We ran WC on the (110) facet of Cu4As (space group I4/m) (slab thickness = 12.3 Å) and found that its density of electronic states g(E) within roughly 0.2 eV on either side of the Fermi level is 0.268 states/eV per atom.
We ran DFT (LDA) on the (001) facet of rock-salt YSe (space group Fm-3m) (slab thickness = 11.4 Å) and found that its work function Φ is 3.26 eV.
When BaHo2PdO5 (space group P4/mbm) is calculated with HISS, the magnetization M is 0.89 Bohr magnetons per atom.
We ran DFT-PBEsol on La5CoSn (space group P4/mmm) and found that its density of electronic states g(E) within roughly 0.4 eV on either side of the Fermi level is 1.188 states/eV per atom.
We ran DFT-PBEsol on N substituting for C (site 4 of 8) in ZrSiC2 (space group P3m1) (4.17% N) and found that its calculated HOMO-LUMO energy gap ΔE_HL is 0.000 eV.
We ran DFT-PBEsol on the (11-20) surface of SrCoSeO6 (space group P312) (7.3 Å film) and found that its IP is 6.19 eV.
When SrCuMnTe3 (space group P21/m) is calculated with DFT (LDA), the magnetization M is 0.69 Bohr magnetons per atom.
When a neutral Mo vacancy (site 2 of 3) in TaW2Mo3C3 (space group Cm) (27-atom cell, from the pure elements) is calculated with WC (remark: doubtful: it includes the strain energy of another functional's geometry), the E_form is 2.91 eV.